compound & symmetry & case & method & remark & result & experimental value \\
\hline
Ge1 Se4 Sr2 & #40 & V_Se center, crystallographic site 8c, frac. coords. [0.06, 0.28, 0.14] & r2SCAN+rVV10 with HSE06 band edges & further charges may be stable & transition level ε(2+/+) measured from the VBM 0.70 eV; transition level ε(2+/+) measured down from the CBM 2.00 eV; transition level ε(+/0) measured from the VBM 0.88 eV; transition level ε(+/0) measured down from the CBM 1.83 eV & - \\
Ge2 P2 Sr1 & #105 & V_P center & r2SCAN with HSE06 band edges & - & transition level ε(+/0) measured from the VBM 0.53 eV; transition level ε(+/0) measured down from the CBM 0.59 eV; transition level ε(0/−) measured from the VBM 0.64 eV; transition level ε(0/−) measured down from the CBM 0.49 eV & - \\
rocksalt MgSe & #225 & Zn_Mg center & r2SCAN with HSE06 band edges & - & transition level ε(+/0) measured from the VBM 0.07 eV; transition level ε(+/0) measured down from the CBM 2.58 eV & - \\
AgMgGaSe3 & Cm & Al on Mg's site & r2SCAN+rVV10 with HSE06 band edges & - & transition level ε(+/0) measured from the VBM 1.27 eV; transition level ε(+/0) measured down from the CBM 0.03 eV & - \\
Ac2 Bi1 Rb3 S6 & #12 & Ni_Bi center & hybrid DFT (HSE06) & - & transition level ε(−/2−) measured from the VBM 2.26 eV; transition level ε(−/2−) measured down from the CBM 1.49 eV & - \\
Cu1 O6 Y3 & #2 & Y_i center & hybrid DFT (HSE06) & - & transition level ε(3+/2+) measured from the VBM 0.30 eV; transition level ε(3+/2+) measured down from the CBM 1.96 eV & - \\
S2 Sc2 Se1 & #71 & F_Se center & DD-RSH-CAM & - & transition level ε(+/0) measured from the VBM 2.43 eV; transition level ε(+/0) measured down from the CBM 0.02 eV & - \\
diamond cubic Si & #227 & Te_Si center & r2SCAN with HSE06 band edges & further charges may be stable & transition level ε(2+/+) measured from the VBM 0.65 eV; transition level ε(2+/+) measured down from the CBM 0.50 eV & Si (Fd-3m): defect level above the valence band = 0.73 eV (for Te, double donor, Te+/Te2+ (A-center), optical threshold, approximate, photo-ESR), defect level below the conduction band = 199 meV (for Te, substitutional double donor, neutral state D0 (0/+)) \\
Hf1 O8 Zr3 & #1 & F_O center, Wyckoff position 1a (0.34, 0.36, 0.4) & hybrid DFT (HSE06) & further charges may be stable & transition level ε(+/−) measured from the VBM 5.22 eV; transition level ε(+/−) measured down from the CBM 0.34 eV & - \\
O12 Tm6 U1 & #148 & N_O center, site (0.03, 0.2, 0.89), multiplicity 18, Wyckoff letter f & r2SCAN with HSE06 band edges & further charges may be stable; 4f levels left out & transition level ε(3+/2+) measured from the VBM 0.90 eV; transition level ε(3+/2+) measured down from the CBM 2.82 eV; transition level ε(2+/0) measured from the VBM 1.39 eV; transition level ε(2+/0) measured down from the CBM 2.33 eV; transition level ε(0/−) measured from the VBM 1.62 eV; transition level ε(0/−) measured down from the CBM 2.10 eV & - \\
Mg1 O1 & #225 & nearest-neighbor Ga_Mg–Li_Mg pair & DFT (r2SCAN) & - & transition level ε(0/2−) measured from the VBM 5.33 eV & - \\
B2 C2 Mg1 & #64 & P_C center, site (0, 0.08, 0.77), multiplicity 8, Wyckoff letter f & r2SCAN with HSE06 band edges & - & transition level ε(+/0) measured from the VBM 1.77 eV; transition level ε(+/0) measured down from the CBM 0.12 eV & - \\
Ge7 Sn1 Te8 & #160 & V_Ge center, Wyckoff position 3a (0, 0, 0.5) & hybrid DFT (HSE06) & - & transition level ε(0/−) measured from the VBM 0.00 eV; transition level ε(0/−) measured down from the CBM 0.56 eV; transition level ε(−/2−) measured from the VBM 0.00 eV; transition level ε(−/2−) measured down from the CBM 0.56 eV & - \\
monoclinic HfO2 & #14 & nearest-neighbor In_Hf–Cu_i pair & PBE0 & - & transition level ε(2+/+) measured from the VBM 1.22 eV; transition level ε(+/0) measured from the VBM 3.17 eV & - \\
Sr2BiScO6 & P21/c & Mg on Sc's site & hybrid DFT (HSE06) & - & transition level ε(2+/+) measured from the VBM 0.70 eV; transition level ε(2+/+) measured down from the CBM 3.01 eV; transition level ε(+/−) measured from the VBM 0.95 eV; transition level ε(+/−) measured down from the CBM 2.75 eV & - \\
Ba2 Ge1 S4 & #62 & Fe_Ge center & hybrid DFT (HSE06) & The perfect crystal gains by a distortion that a defect or a carrier set off in another calculation, so it is probably unstable at 0 K, and these numbers are for the undistorted form & transition level ε(+/0) measured from the VBM 0.29 eV; transition level ε(+/0) measured down from the CBM 3.08 eV; transition level ε(0/−) measured from the VBM 0.84 eV; transition level ε(0/−) measured down from the CBM 2.52 eV; transition level ε(−/2−) measured from the VBM 2.52 eV; transition level ε(−/2−) measured down from the CBM 0.84 eV & - \\